[r²SCAN, for the best-conducting or the mean polarisation] perovskite NaMoO₃: ħω_p of the lowest plasmon (most conductive polarisation or polarisation average) = 2.26 eV